First-principles data

When the gas-phase protolysis NiCp2 + HI → NiCpI + CpH is calculated with ωB97X-D3(BJ), the R_Ni–C (reacting bond in reactant 1) is 2.19 Å, the Ni–C Mayer bond order in the first reactant (reacting bond) is 1.87, the Hirshfeld partial charge on the Ni atom of the first reactant is 0.23 e, the reacting H-I bond distance in reactant 2 is 1.61 Å and the Mayer bond order of the reacting H-I bond in the second reactant is 0.99.
We ran r²SCAN on P21/c Hf0.5Zr0.5O2 co-doped with 3.12% La and 3.12% Sc on the cation sublattice, charge-compensated by vacancies on 1.56% of O sites (stress-free, one quasi-random Hf15Zr15LaScO63 cell) (remark: not checked against measurements) and found that its ε∞ (mean) is 4.67.
When the CH3C(O)O + O → CH2C(O)O + OH reaction with all species adsorbed on Mo(110) is calculated with optB88-vdW//rev-vdW-DF2 (remark: the same calculation in rev-vdW-DF2 missed its lab check), the barrier height from the separately adsorbed reactants is 1.40 eV.
We ran r²SCAN on an Al atom (bonded to 1 O at 1.83 Å and 6 Ti at 2.71 to 3.16 Å; in the electrode's outer plane) in a stack of HfO2 (amorphous) contacted on both sides by Ti3AlC(001) (remark: one small model of the interface; the stack's own moments are left out) and found that its net atomic charge of Al from Bader analysis of the ground state is -0.33 e.
We ran RPBE//rev-vdW-DF2 on the Langmuir–Hinshelwood step TiF3(ad) + Al(CH3CH(CH2)CH3)3F(ad) → Ti(CH3CH(CH2)CH3)F3(ad) + Al(CH3CH(CH2)CH3)2F(ad) on Al-terminated Al3Ti(110) (remark: the barrier may be too low, as DFT didn't follow the whole path) and found that its barrier height from the separately adsorbed reactants is 0.50 eV.
When gaseous SnH2(AsH3) (name: (arsine)dihydridotin) is calculated with ωB97M-V//ωB97X-D3(BJ), the contribution of tin 5p atomic orbitals to the molecular orbital holding the excess electron in the relaxed anion is 83 %, the contribution of hydrogen 1s atomic orbitals to the molecular orbital holding the excess electron in the relaxed anion is 8 % and the root-mean-square radius of the excess electron's orbital at the optimized anion geometry is 2.6 Å.
We ran RPBE on Cu replacing Ni at the Σ7 (321) symmetric tilt boundary about [-111] in CsCl-type NiAl (one solute atom per 0.92 nm²) (remark: not checked against measurements) and found that its free-surface minus interface segregation energy per solute atom (Rice-Wang, negative = embrittling), with the solute at its as-cleaved surface site is 0.09 eV.
We ran PBEsol ΔSCF on r²SCAN geometries on a tin–oxygen divacancy in tetragonal SnO (charge 0, atom: O with 3 Sn at 2.09 to 2.13 Å, 2.5 Å from the defect) (remark: such values missed their lab check) and found that its ΔEB(O 1s) relative to the perfect crystal is -0.36 eV.
We ran HSE06 ΔSCF on r²SCAN+rVV10 geometries on an Al atom (in AlCl3; bonded to 3 Cl, and to O of the surface; one of 2 alike) of reacted Al2Cl6 (split into 2 × AlCl3 (on O)) on OH-terminated α-cristobalite SiO2(101) bearing 4.9 single Si–OH groups per square nanometer (coverage 0.61 per nm²) (remark: its lab check passed, but had no case like this; its calibration, in a metal, may not carry over; other products may be lower) and found that its Al 2p3/2 core ionization energy (relative to the vacuum level of the surface with no adsorbate, calibrated using one experimental peak) is 80.74 eV.
We ran ωB97X-D3(BJ) on gaseous ReH4⁻ (quintet, anion of: rhenium tetrahydride) and found that its Hirshfeld charge on Re is -0.14 e, its Hirshfeld charge on each H atom is -0.22 e, its Hirshfeld atomic spin population of rhenium is 3.76 and its Hirshfeld spin population on each H atom is 0.06.
When the dissociation of gaseous GeCl(OH)3 into GeCl(OH)2 and OH is calculated with B2GP-PLYP-D3(BJ)//ωB97X-D3(BJ) (remark: not checked against measurements), the 0 K bond dissociation energy is 4.35 eV.
When the reaction O-H* + HfCl4 → O-HfCl3* + HCl at a full inhibitor layer of butanethiol (bound by BuSH + OH* → C4H9S* + H2O; 3.3 per nm²), less one molecule per cell, on a-HfO2 (6.7 OH/nm²) (1.19 nm² cell, gas at 10 Pa) is calculated with transition-state theory on optB88-vdW//r²SCAN+rVV10 (remark: not checked against measurements; an unconfirmed saddle; one patch of a glass that a learned potential made; the separated products may be too high; with estimated vibrations), the log10 of the site-normalised net rate (s⁻¹) at 150 °C, parallel reactions not considered is 3.5, the log10 of the site-normalised net rate (s⁻¹) at 250 °C, parallel reactions not considered is 4.1 and the log10 of the site-normalised net rate (s⁻¹) at 350 °C, parallel reactions not considered is 4.1.
When the gas-phase reaction C6H5NH2 + SiF(OSiH3)3 → HF + Si(OSiH3)3(NHC6H5) (second reactant: a molecular model of a fluoride; surface modeled: silica) is calculated with ωB97M-V//ωB97X-D3(BJ) (remark: not checked against measurements), the Δ‡H at 298 K (singlet PES, referenced to separated reactants) is 85.8 kJ mol⁻¹.
We ran ωB97M-V//r²SCAN+rVV10 on NH3 adsorbed on silicon (100)-(2×1) with one NH2 and one H on every dimer, the NH2 groups lined up on the same side of the row (coverage 0.85 per nm², intact) (remark: not checked against measurements) and found that its adsorbate binding energy Eb (more negative = stronger binding) is -0.38 eV.
We ran LAK on r²SCAN geometries on an O atom (bonded to 2 In and 1 Ga; 2.07 Å from the defect) at an O vacancy (charge +2; the missing O was bonded to 2 In and 1 Ga; nearest metals In at 1.9 Å, In at 2.5 Å, Ga at 2.7 Å, Ga at 3.4 Å and In at 3.8 Å) in low-density amorphous InGaZnO4 (4.75 g/cm³) (remark: such values missed their lab check; a learned potential made the glass) and found that its C_Q(¹⁷O) is 6.47 MHz.
We ran HISS on N on O's site in amorphous In-Ga-Zn oxide (In:Ga:Zn = 2:1:3) (at an O site originally bonded to In at 2.05 Å, Zn at 2.16 Å, In at 2.28 Å, In at 2.29 Å, Fermi level at the conduction band minimum, against ½N2 and ½O2) (remark: a learned potential made the glass; not checked against measurements, and a related check on crystals missed; one site in one model) and found that its charged-state formation energy (q = +1) is 5.79 eV and its charged-state formation energy (q = -1) is 4.00 eV.
We ran r²SCAN-D4//ωB97X-D3(BJ) on the gas-phase dissociative ionization e⁻ + Ru(CNMe) → Ru⁺ + CNMe + 2 e⁻ (CNMe: methyl isocyanide) (remark: not checked against measurements; an atom's spin-orbit lowering may be too small) and found that its thermochemical threshold Eth(0 K) is 9.70 eV.
When interstitial Ti in cubic ZnSe is calculated with DD-RSH-CAM, the shortest Ti–Se bond length, q = +3 is 2.44 Å, the shortest Ti–Zn bond length, q = +2 is 2.73 Å and the shortest Ti–Zn bond length, q = +1 is 2.67 Å.
We ran r²SCAN on a Zn atom (bonded to 5 O; 3.82 Å from the defect) at an O vacancy holding two H (charge +2; as one H on metal and a hydroxyl; the missing O was bonded to 3 Ga; nearest metals Ga at 1.8 Å, Ga at 2.4 Å, Ga at 2.8 Å, Ga at 2.9 Å and Ga at 3.1 Å) in amorphous In-Ga-Zn oxide (In:Ga:Zn = 1:4:1) (remark: such values missed their lab check; a learned potential made the glass) and found that its zinc-67 quadrupolar coupling C_Q is -5.8 MHz and its quadrupolar asymmetry parameter ηQ is 0.24.
We ran r²SCAN+rVV10 on the reaction Ti-O + HF → Ti-F + H-O of one molecule with one Ti-O bond in a-TiO2 (at one 2.17 Å bond picked as typical, with the attacked Ti bonded to 6 O, and the leaving O to 3 Ti at angles of 102° and 112° to the bond, in the product) (remark: a learned potential made the glass; other bonds change too; the molecule splits at another bond first; the attacked bond doesn't fully break) and found that its Ti–O distance (attacked atom to leaving atom) is 2.43 Å, its d(Ti–F) between the attacked atom and the F from the molecule is 2.05 Å, its F(molecule)–H(transferred) distance is 2.75 Å and its O(leaving)–H(transferred) distance is 1.00 Å.
We ran optB88-vdW//rev-vdW-DF2 on SiF3N(CH3)2 adsorbed on Si-terminated CoSi2(111) (remark: the same calculation in rev-vdW-DF2 missed its lab check on binding energies) and found that its Gibbs adsorption energy within the harmonic approximation at 200 °C and 10 Pa is 0.70 eV, its Gibbs adsorption energy within the harmonic approximation at 300 °C and 10 Pa is 0.97 eV and its Gibbs adsorption energy within the harmonic approximation at 400 °C and 10 Pa is 1.23 eV.
We ran rev-vdW-DF2 on the surface reaction H2O(ads) + O(ads) → 2 OH(ads) on Si-terminated NbSi2(10-12) (remark: not checked against measurements; the surface itself rearranges) and found that its energy change of the surface reaction, each species adsorbed on its own is -0.58 eV.
We ran RPBE-D3//r²SCAN+rVV10 on adsorbed SbCl3 on hydroxylated alpha-Al2O3(0001), 15.3 bridging OH/nm² (coverage 0.73 per nm², intact) (remark: not checked against measurements) and found that its adsorbate binding energy Eb (more negative = stronger binding) is -0.98 eV.
We ran rev-vdW-DF2//r²SCAN+rVV10 on the etch step (*Ge)2(*GeH)SiH + F2(g) → (*Ge)2SiHF + *GeHF (F2 breaking the Si-Ge dimer bond) on Si0.5Ge0.5(100)-(2×1) slab with every dimer atom bonded to a single H (at a site where one Si atom starts bonded to H at 1.49, Ge at 2.38, Ge at 2.39, Ge at 2.44 Å, 1.22 nm² cell) (remark: not checked against measurements; one random arrangement of the alloy) and found that its reaction energy relative to the separated reactants is -6.72 eV and its lowest reaction energy found among the sites, separated reactants to product is -6.88 eV.